DFT results

Task: estimate the HSE06 hybrid DFT result for a molecule of O2 occupying an interstice of a low-density amorphous InGaZnO4 network (mass density 4.75 g/cm³) (at a site beside a void where it rests at charge 0 as a triplet O2 molecule, with O bonded to no metal, and O bonded to no metal, Fermi level at the conduction band minimum, against O2 gas) (remark: a learned potential made the glass; not checked against measurements, and a related check on crystals missed; without dispersion; one site in one model).
Answer: defect formation energy, q = 0 -0.01 eV and defect formation energy, q = -1 -0.37 eV

Task: estimate the optB88-vdW//rev-vdW-DF2 result for CH3CH2O adsorbed on the Ru (0001) facet (remark: the same calculation in rev-vdW-DF2 missed its lab check).
Answer: formation energy w.r.t. CH4(g) + H2O(g) + H2(g) 0.62 eV